Simulation summary

## PbCsI3 in Cmcm, orthorhombic
HSE results
computed band gap: 2.98 eV